With LAK with a full core hole on r²SCAN geometries, we obtain for an O atom (neighbours Ga at 1.81 Å (which has 4 O), Zn at 1.92 Å (4 O), Zn at 1.97 Å (4 O); 2.63 Å from the defect) at an O vacancy (charge +2; the missing O was bonded to 2 Ga and 2 Zn; nearest metals Ga at 2.0 Å, Zn at 2.4 Å, Ga at 2.8 Å, Zn at 2.9 Å and Zn at 3.3 Å) in amorphous In-Ga-Zn oxide (In:Ga:Zn = 1:4:1) (1 eV broadening, energy scale calibrated to ZnO's measured peak) (remark: such values missed their lab check; a learned potential made the glass) an energy of the 5th of 6 peaks in the oxygen K-edge X-ray absorption spectrum of 542.5 eV and an energy of the 6th of 6 peaks in the oxygen K-edge X-ray absorption spectrum of 545.8 eV. With r²SCAN molecular dynamics, we obtain for one impact of a neutral 35 eV Ar atom on pristine ruthenium (0001) surface (θ_i = 0° from the normal, aim point 0.1 Å off the topmost Ru, impact parameter b = 0.10 Å (top Ru) and 1.48 Å (Ru, 2.0 Å deep), T_slab = 0 K, depth = 0 at the topmost host atom, positive downward) (remark: one trajectory, not a mean) a depth of the incident particle at 1 fs of -4.12 Å, a depth of the incident particle at 6 fs of -3.47 Å, a depth of the incident particle at 11 fs of -2.82 Å, a depth of the incident particle at 16 fs of -2.17 Å, a depth of the incident particle at 21.4 fs of -1.53 Å and a depth of the incident particle at 25.1 fs of -1.29 Å. With r²SCAN+rVV10, we obtain for initially bare amorphous Al2O3, after replacing 9.9 O per nm² by S (1.11 nm² cell) (remark: a rebuilt layer, which a real surface needn't reach; one patch of a glass that a learned potential made; the slab may be too thin) a mean net atomic charge (Bader) before modification, surface Al that gains 1 added S neighbours of 2.58 e, an average Bader charge on surface Al atoms with 1 added S, after surface modification of 2.55 e, a ⟨d(Al–O)⟩ of the intact back bonds before modification for surface Al bonded to 1 of the added S atoms of 1.820 Å and a post-modification average Al–O back-bond distance (unbroken bonds) at surface Al sites with 1 added S of 1.865 Å. With LAK on r²SCAN geometries, we obtain for an O atom (of a hydroxyl; neighbours In at 2.32 Å (which has 6 O), In at 2.34 Å (5 O), In at 2.35 Å (6 O); H at 0.989 Å; 0.99 Å from the defect) at interstitial H (charge +1; as a hydroxyl; nearest metals In at 2.7 Å, Zn at 2.9 Å, In at 3.0 Å, Zn at 3.0 Å and In at 3.0 Å) in amorphous In-Ga-Zn oxide (In:Ga:Zn = 2:2:1) (remark: such values missed their lab check; a learned potential made the glass; includes a lasting rearrangement of the glass) a ¹⁷O quadrupole coupling constant (C_Q) of -4.66 MHz and a quadrupole asymmetry parameter η of 0.40. With r²SCAN+rVV10, we obtain for the band of the antisymmetric Si-N stretch of NH bonded to two Si (one mode per cell) at the reacting site after the step N-H* + SiHCl3 → N-SiHCl2* + HCl on β-Si3N4(0001) with 6.0 NH2 and 6.0 NH per nm² (1.5 nm² cell) (remark: the product may have lower forms) a ⟨d⟩ of the stretching bonds of 1.688 Å and an interatomic force constant along the bond axis, from the Cartesian Hessian of 23.9 eV/Å². With r2SCAN, we obtain for Σ3 (112)[1-10] symmetric tilt grain-boundary diffusion of interstitial H in CsCl-type RuAl (remark: not checked against measurements) an E_m along [1-10] of 0.47 eV, an E_m along [11-1] of 0.51 eV, a lowest-direction migration energy relative to bulk of 0.27 eV and a migration barrier in the easiest direction minus the bulk's, plus the segregation energy of -0.01 eV. With r²SCAN-D4//ωB97X-D3(BJ), we obtain for the product complex of the gas-phase ligand exchange Nb(N(CH3)2)5 + Al(CH3)3 → Nb(N(CH3)2)4(CH3) + Al(N(CH3)2)(CH3)2 (spin multiplicity 1) (remark: not checked against measurements) a H_rel (298 K, separated reactants as zero) of -70.6 kJ mol⁻¹. Calculations on perovskite CaTiO3:La,Sc (4 La_Ca + 4 Sc_Ti per 8 f.u.) (single stress-free SQS cell, P1, axes a_pc ≤ b_pc ≤ c_pc) with r²SCAN+rVV10 (remark: this method missed its lab check; the perovskite cell's tilts and polarity may come from its cation order; the cell is polar, so this may be a frozen ferroelectric's response) yield a polar soft-mode frequency ω_SM along a of 139 1/cm, a soft TO mode frequency for E ∥ b of 163 1/cm, a frequency of the c-polarised soft phonon of 59 1/cm, a Δε_soft/ε_ion along a of 0.15, a fraction of the b-axis ionic permittivity due to the soft mode of 0.14 and a relative contribution of the soft mode to the lattice dielectric constant along c of 0.81. With RPBE//rev-vdW-DF2, we obtain for the net reaction TiCl4 (gas) + 3/2 NH3 (gas) ⟶ TiN (solid) + 1/4 NHNH (gas) + 4 HCl (gas) (remark: this method missed its lab check, putting depositions too far uphill) a reaction energy (electronic) of 3.25 eV, a reaction free energy at 200 °C with each gas at 1 bar of 1.91 eV, a reaction free energy at 300 °C with each gas at 1 bar of 1.71 eV and a reaction free energy at 400 °C with each gas at 1 bar of 1.51 eV. With LAK on r²SCAN geometries, we obtain for an In atom (bonded to 5 O; 3.68 Å from the defect) at interstitial H (charge -1; as H on metal; nearest metals Ga at 1.7 Å, Ga at 1.9 Å, In at 3.3 Å, Ga at 3.4 Å and Ga at 3.4 Å) in non-crystalline In-Ga oxide of metal composition In:Ga = 1:2 (remark: such values missed their lab check, which had only other elements; a learned potential made the glass; usually not the lowest form at this charge) a ¹¹⁵In quadrupole coupling C_Q (eQV_zz/h) of 242 MHz. Calculations on a surface Hf atom (bonded to 6 O, and to Br of the adsorbate; 1.3 Å below the adsorbate-free surface's top heavy atom; one of 2 alike) beside reacted Br2 (split into Br (on Hf) and Br (on O)) on clean monoclinic HfO2(-111) surface (adsorbate coverage of 0.76 per nm²) with PBEsol ΔSCF on r²SCAN+rVV10 geometries (remark: its lab check passed, but had no case like this; other products may be lower; less sure for a transition metal in a compound) yield an E_B(Hf 4f7/2) − E_B(substrate Hf 4f7/2) of 0.09 eV. With r2SCAN, we obtain for an O atom (bonded to 1 In, 1 Ga and 2 Zn; to 1 Ga and 2 Zn without the defect; 3.52 Å from the defect) at interstitial H (charge -1; as H on metal; nearest metals In at 1.9 Å, In at 2.1 Å, Zn at 2.7 Å, Zn at 2.9 Å and In at 3.1 Å) in a-InGaZnO (In:Ga:Zn = 5:1:6) (remark: not checked against measurements; a learned potential made the glass; usually not the lowest form at this charge; without the cell's charged background, about 0.2 eV higher per unit of positive charge; with the core hole its sign may differ) an initial-state O 1s binding energy relative to the average for oxygen in the defect-free film of 0.05 eV and an O 1s BE shift (initial state only, same atom, defective minus pristine) of 0.19 eV. With r²SCAN+rVV10, we obtain for Te-doped 2H-MoSe2 (P63/mmc) with 2.08% of Se sites substituted (6.7×10²⁰ cm⁻³) (bulk, supercell model with neutral dopants, fixed undoped r2SCAN+rVV10 lattice, Wyckoff site symmetry 3m) (remark: not checked against measurements) an average distance from Te to its nearest neighbors of 2.698 Å, a distance of Te from the ideal lattice position of 0.21 Å and a mean NN distance d_NN of the replaced atom (undoped host) of 2.530 Å. Calculations on an O atom (bonded to 1 In and 3 Zn; 3.50 Å from the defect) at an O vacancy holding two H (charge +2; as one H on metal and a hydroxyl; the missing O was bonded to 1 In and 3 Zn; nearest metals Zn at 1.9 Å, Zn at 2.0 Å, In at 2.2 Å, Zn at 2.2 Å and Zn at 2.8 Å) in amorphous In-Zn oxide (In:Zn = 1:2) with r2SCAN (remark: not checked against measurements; a learned potential made the glass; without the cell's charged background, about 0.2 eV higher per unit of positive charge; with the core hole its sign may differ) yield an initial-state O 1s binding energy relative to the average for oxygen in the defect-free film of -0.22 eV and an O 1s BE shift (initial state only, same atom, defective minus pristine) of -0.04 eV. Calculations on the magnesium–vacancy complex (MgGa–VGa) in wurtzite gallium(III) nitride in P6_3mc, No. 186 (N↑ − N↓ equivalent to 3 μB at q = -1 and 2 μB at q = -2) with r2SCAN (remark: the spin is unsure; the pair isn't bound at some charges; such values missed their lab check) yield a FWHM at 0 K of the luminescence from electron capture by a centre of charge -1 of 0.34 eV and a spectral width of the emission at T = 0 K (h⁺ capture, initial q = -2) of 0.33 eV. Calculations on the reaction Ir(CH2CHCH2)(CO)3(g) + 17/4 O2(g) → Ir(s) + 3 CO2(g) + 3 CO(g) + 5/2 H2O(g) with ωB97M-V with measured sublimation enthalpies (remark: this method missed its lab check) yield a reaction enthalpy ΔH at T = 298 K of -17.74 eV. Calculations on an O atom (bonded to 2 In and 2 Zn; 3.22 Å from the defect) (the lower in coupling of 2 such) at an O vacancy holding two H (charge 0; as two H on metals; the missing O was bonded to 2 In and 1 Zn; nearest metals Zn at 2.0 Å, In at 2.1 Å, Zn at 2.9 Å, In at 3.1 Å and Zn at 3.4 Å) in a-InGaZnO (In:Ga:Zn = 2:1:2) with HSE06 on r²SCAN geometries (remark: such values missed their lab check; a learned potential made the glass; includes a lasting rearrangement of the glass) yield a ¹⁷O quadrupole coupling constant (C_Q) of 3.39 MHz. Calculations on Ni at the coincidence interface of Ir(111) with O-terminated α-quartz SiO2(0001) (one solute atom per 0.83 nm², matched at 13:4 surface cells, rotated by 13.9°, SiO2 strained by -0.4% and -0.4%) with PBEsol (remark: not checked against measurements; an idealized interface, with no sites tried inside the SiO2; the partner has distorted; may depend strongly on the coverage) yield a minimum segregation energy over all sites, relative to a substitutional site in bulk Ir (negative if bound) of -0.88 eV. With r²SCAN+rVV10, we obtain for R3c LiNbO3 with a 180° domain wall on (11-20) (Y-wall, -2% biaxial strain in the plane normal to the polar axis) a wall thickness 2ξ for a tanh profile of 2.5 Å. With HSE06 ΔSCF on r²SCAN+rVV10 geometries, we obtain for a C atom (in C6H16N2Ti; bonded to 3 H and C; one of 2 alike) of the adsorbed product of the step O-H* + O-Ti(NEtMe)3* → (O)2Ti(NEtMe)2* + HNEtMe (earlier: Ti(NEtMe)4 binds at O-H and loses NEtMe as HNEtMe) on (001)-oriented anatase TiO2 after surface hydroxylation (4.7 × 10¹⁴ terminal OH groups/cm²) (adsorbate coverage of 0.78 per nm²) (remark: its lab check passed, but had no case like this; the real surface's full reconstruction is left out; the product may have lower forms) a C 1s core ionization energy (relative to the vacuum level of the surface with no adsorbate, calibrated using one experimental peak) of 290.30 eV. With HSE06+D3(BJ), we obtain for an O vacancy near the interface of amorphous Al2O3 on monolayer MoS2 (6.2 Å into the amorphous Al2O3 from interface 1, total charge 0, reaction: the O vacancy + H2 → 2 H on its cations) (remark: one path at one site in one model; may include a change elsewhere in the stack; the climb out of an intermediate well exceeds this barrier; more than one step, with one saddle converged; not checked against measurements) an activation barrier in the forward direction of 0.16 eV. With PBEsol ΔSCF on r²SCAN+rVV10 geometries, we obtain for a C atom (bonded to H and 2 C; one of 2 alike) of intact adsorbed MgCp2 on bare W(110) (coverage 0.88 per nm²) (remark: its lab check passed, but had no case like this; partly dissociated, with a bond stretched by over 18%) a binding energy of the C 1s photoemission line (zero at the Fermi level, calibrated using one measured line) of 284.37 eV. Calculations on the band of the symmetric Si-C stretch of CH3 bonded to Si (one mode per cell) at the reacting site after the step SiMe3(NMe2) → SiMe3* + NMe2* on bare Cu(100) (1.0 nm² cell) with rev-vdW-DF2 (remark: not checked against measurements; the product may have lower forms) yield a surface-normal component of the infrared intensity per cell of 5.7 km/mol. Calculations on substitutional F on the O site in amorphous Ga-Zn-O (Ga:Zn = 2:1) (O site originally coordinated by three Ga atoms at 1.86, 1.92 and 2.02 Å) with DD-PBE0 (remark: a learned potential made the glass; not checked against measurements; one site in one model) yield a Fermi level, counted upwards from the conduction band minimum, at which the ion takes two electrons and parts into a neutral O vacancy and a distant ion (charge +1) of -0.20 eV.